Computed values

crystal  system  theory  remark  infrared intensity (per cell, field normal to the surface) [km/mol]
α-cristobalite SiO2(101) with 4.9 single silanols per nm²  band of the O-H stretch of OH bonded to Hf and In (mixed with the O-H stretch of OH bonded to Hf; one mode per cell) at the reacting site after the step Hf-O-H* + InMe3 → Hf-O-InMe2* + CH4 (earlier: HfCl4 binds at O-H and loses Cl as HCl, then H2O replaces the grafted group's Cl with OH, releasing HCl (three times)), 1.6 nm² cell  r²SCAN+rVV10  not checked against measurements; the product may have lower forms  9.8